{"compound": "4H-SiC", "space_group": "P6_3mc", "system": "W at an interstitial site (W_{i}), 4H polytype, charge +1, spin 1/2, about C3v symmetry, nucleus: C with 4 Si at 1.88 to 1.89 Å, 5.06 Å from the atom with the most spin, mean of 3 alike", "method": "DD-PBE0 on HSE06 geometries", "¹³C isotropic hyperfine parameter a_iso [MHz]": 7.71, "dipolar part of the ¹³C hyperfine interaction, (A∥ − A_iso)/2 [MHz]": 0.59, "Voronoi spin population of the atom [electrons]": 0.005}
{"compound": "cubic diamond (C)", "system": "B–vacancy pair (BC–VC), charge -1, spin 1, about C3v symmetry, nucleus: C with 4 C at 1.54 to 1.55 Å, 2.45 Å from the atom with the most spin, mean of 6 alike", "method": "DD-PBE0 on HSE06 geometries", "¹³C isotropic hyperfine parameter a_iso [MHz]": 13.9, "dipolar part of the ¹³C hyperfine interaction, (A∥ − A_iso)/2 [MHz]": 2.02, "Voronoi spin population of the atom [electrons]": 0.030}